Q: What does DFT-HSE06 give for a vanadium-for-titanium substitution in Zr2TiC3 (I4/mmm) (1/5 substitution)?
A: The density of states within about 0.4 eV of the Fermi energy is 0.134 states/eV per atom.

Q: What does r2SCAN+D3(BJ) give for 1T-VSe2 (P-3m1)?
A: The density of states within about 0.4 eV of the Fermi energy is 0.581 states/eV per atom, the electron spin polarization in an energy window around EF is 78.18 % and the maximum local spin moment is 1.232 Bohr magnetons.

Q: What does DFT-HSE06 give for a niobium-for-titanium substitution (Nb_Ti) in B2 TiRu (Pm-3m) (1/16 substitution)?
A: The density of states within about 0.4 eV of the Fermi energy is 0.193 states/eV per atom.

Task: estimate the DFT-PBEsol result for Fe5PtPd2Ni2 (P4mm).
Answer: density of states within about 0.4 eV of the Fermi energy 0.808 states/eV per atom, electron spin polarization in an energy window around EF -49.60 % and maximum local spin moment 2.908 Bohr magnetons

Task: estimate the HISS result for a manganese-for-scandium substitution (Mn_Sc) in MgSc2Si2 (P4/mbm) (1/12 substitution).
Answer: density of states within about 0.4 eV of the Fermi energy 0.269 states/eV per atom, electron spin polarization in an energy window around EF 8.03 %, net spin magnetization integrated over the cell 4.208 Bohr magnetons and maximum local spin moment 4.485 Bohr magnetons

Q: What does vdW-DF2 give for CaAgCu4 (I-4m2)?
A: The density of states within about 0.4 eV of the Fermi energy is 0.401 states/eV per atom.

Task: estimate the DFT-PBEsol result for Sn2AsTe (P-3m1).
Answer: density of states within about 0.4 eV of the Fermi energy 0.451 states/eV per atom

Task: estimate the DFT-r2SCAN result for a tin-for-aluminum substitution (Sn_Al) in ScW2Al4 (I4/mmm) (1/16 substitution).
Answer: density of states within about 0.4 eV of the Fermi energy 0.440 states/eV per atom

Q: What does TM give for a neutral Ti-on-Hf antisite (next to 2 C and 4 N) in TiHfCN (Pmm2) (32-atom cell)?
A: The density of states within about 0.4 eV of the Fermi energy is 0.293 states/eV per atom.

Q: What does DFT-r2SCAN give for a titanium-for-scandium substitution (Ti_Sc) in Sc3Ir2CoSn3 (P-62m) (1/9 substitution)?
A: The density of states within about 0.4 eV of the Fermi energy is 0.327 states/eV per atom, the electron spin polarization in an energy window around EF is -11.88 %, the net spin magnetization integrated over the cell is 1.787 Bohr magnetons and the maximum local spin moment is 0.826 Bohr magnetons.

Q: What does r2SCAN+SOC give for a neutral scandium vacancy (V_Sc) (7-fold site) in Sc4IrNi2 (R-3m) (28 atoms per supercell)?
A: The density of states within about 0.4 eV of the Fermi energy is 0.584 states/eV per atom.

Task: estimate the OFR2 result for a zirconium-for-iridium substitution (Zr_Ir) in A15 Ti3Ir (1/8 substitution).
Answer: density of states within about 0.4 eV of the Fermi energy 1.351 states/eV per atom

Q: What does rev-vdW-DF2 give for a neutral Sn vacancy in Zr6Sn2O (P4/mnc) (36-atom cell)?
A: The density of states within about 0.4 eV of the Fermi energy is 0.816 states/eV per atom.

Task: estimate the DFT-PBEsol result for neutral antisite iridium on the vanadium sublattice (Ir_V) in VMnIr2 (P4/mmm) (32 atoms per supercell) (remark: doubtful).
Answer: density of states within about 0.4 eV of the Fermi energy 0.854 states/eV per atom, electron spin polarization in an energy window around EF -15.10 %, net spin magnetization integrated over the cell 10.69 Bohr magnetons and maximum local spin moment 2.020 Bohr magnetons

Task: estimate the r2SCAN+D3(BJ) result for TiPt3Se8 (P-3m1) (remark: doubtful: the average over energy may be far from the value at the Fermi level itself, and can even change the other way).
Answer: density of states within about 0.4 eV of the Fermi energy 0.225 states/eV per atom

Task: estimate the DFT-PBEsol result for MoTi2Al3 (Pm).
Answer: density of states within about 0.4 eV of the Fermi energy 0.763 states/eV per atom